DFT results

amorphous In-Ga-Zn oxide (In:Ga:Zn = 5:1:3), Zn atom (neighbours O at 1.82, 1.84 and 1.99 Å; nearest metal Ga at 2.78 Å; 2.66 Å from the defect) at an O vacancy (charge +2; the missing O was bonded to 1 Ga and 2 Zn; nearest metals Zn at 2.4 Å, Ga at 2.5 Å, Zn at 2.7 Å, Zn at 3.0 Å and Zn at 3.4 Å)
functional: HSE06 on r2SCAN geometries
remark: such values missed their lab check; a learned potential made the glass; includes a lasting rearrangement of the glass
quadrupole coupling C_Q of ⁶⁷Zn: 50.7 MHz
field-gradient asymmetry η: 0.88

a free-standing (-101) film of 8 cation layers cut from monoclinic (P21/c) HfO2, bare
functional: r2SCAN+rVV10
remark: not checked against measurements; the k-mesh can miss a band edge
ionisation energy (mean of both faces): 6.88 eV
electron affinity (mean of both faces): 2.37 eV
calculated band gap (counting any surface states): 4.52 eV

decomposition of adsorbed RhCl(PF3) to adsorbed RhCl and adsorbed PF3 on the Rh(211) surface
functional: harmonic transition-state theory on optB88-vdW//rev-vdW-DF2
remark: the same calculation in rev-vdW-DF2 missed its lab check on barriers
log10 of the forward rate constant in s⁻¹ (200 °C): 8.5
log10 of the forward rate constant in s⁻¹ (300 °C): 9.1
log10 of the forward rate constant in s⁻¹ (400 °C): 9.6
log10 of the backward rate constant in s⁻¹ (300 °C, per site at unit coverages): 7.8

surface reaction N(CH3)2_ads → CH3NCH2_ads + H_ads on IrAl(110), Al/Ir termination
functional: r2SCAN+rVV10//rev-vdW-DF2
remark: not checked against measurements
reaction energy (each species adsorbed separately): -0.62 eV

OH-terminated amorphous SiO2 (4.1 OH nm⁻²), gain peak (mostly the O-H stretch of hydrogen-bonded OH bonded to Si) in the infrared difference spectrum (after less before, reacting groups only, field normal to the surface, 20 cm-1 line width) of the step O-H* + O-SiCl3* → (O)2SiCl2* + HCl (earlier: SiCl4 binds at O-H and loses Cl as HCl), lateral cell size 1.5 nm²
functional: r2SCAN+rVV10
remark: not checked against measurements; one small patch, and a learned potential made the glass; the product may have lower forms
infrared intensity gained (per cell, as that of one line of the same height): 4.5 km/mol

amorphous InGaZnO4 of low density (5.24 g/cm³), Zn atom (bonded to 4 O; 3.31 Å from the defect) at interstitial H (charge -1; as H on metal; nearest metals Zn at 1.6 Å, Zn at 1.7 Å, Ga at 3.0 Å, In at 3.1 Å and Zn at 3.1 Å)
functional: r2SCAN meta-GGA
remark: not checked against measurements; a learned potential made the glass; usually not the lowest form at this charge; includes a lasting rearrangement of the glass; without the cell's charged background, about 0.2 eV higher per unit of positive charge; with the core hole its sign may differ
initial-state Zn 1s binding-energy shift (relative to its element's mean in the defect-free film): -0.11 eV
initial-state Zn 1s binding-energy shift (relative to the same atom without the defect): 0.34 eV

Cl on O's site in amorphous In-Ga-Zn oxide (In:Ga:Zn = 3:2:1), at an O site originally bonded to Ga at 1.97 Å, In at 2.12 Å, In at 2.19 Å, In at 2.22 Å
functional: r2SCAN meta-GGA
remark: a learned potential made the glass; not checked against measurements; one site in one model
reaction energy of filling the O vacancy (negative if favourable) (from ½Cl2, charge 0 when empty and +1 when filled, Fermi level at the conduction band minimum): -1.97 eV
reaction energy of filling the O vacancy (negative if favourable) (from ½Cl2, charge +2 when empty and +1 when filled, Fermi level at the conduction band minimum): -1.49 eV

the gas-phase dissociation InF(NH2) → In(NH2) + F
functional: ωB97M-V//ωB97X-D3(BJ)
remark: not checked against measurements
bond dissociation energy at 0 K: 3.13 eV

the reaction Ru(C2H5)Cl(CO)3* → Ru(C2H4)Cl(CO)3* + H* on Ru(0001)
functional: rev-vdW-DF2
remark: further bonds break past the saddle
C-H distance in the transition state (breaking bond): 1.59 Å
magnitude of the transition state's imaginary frequency (rigid slab): 922 cm-1
net Bader charge on the adsorbate in the transition state: -1.13 e
zero-point correction to the forward barrier: -0.16 eV

bare NiAl(110), C atom (bonded to 2 H, C and Ga; C-C 1.52 Å, C-Ga 1.99 Å) of intact adsorbed GaEt3, coverage 1.08 per nm²
functional: PBEsol ΔSCF on r2SCAN+rVV10 geometries
remark: its lab check passed, but had no case like this; at best metastable, as a reacted form is lower
core-level C 1s binding energy (from the Fermi level, calibrated to one measured line): 283.65 eV

interstitial F atom beneath the CoSi2(111) surface with Si termination, F coverage of 2.0 atoms/nm², most favorable site 2.58 to 5.16 Å beneath the surface
functional: rev-vdW-DF2
largest displacement of a host atom: 0.60 Å
strain energy of the host lattice: 2.53 eV

an extra O atom in amorphous Ti35Al15N50, in one cell, at the most stable site, with nearby atoms Al 1.80, Al 1.89, Al 1.92, Ti 2.23 Å away, without zero-point energy
functional: PBEsol on rescaled r2SCAN geometries
remark: not checked against measurements; a learned potential made the glass
solution energy at the most stable site (per atom, from triplet O2 gas): -5.17 eV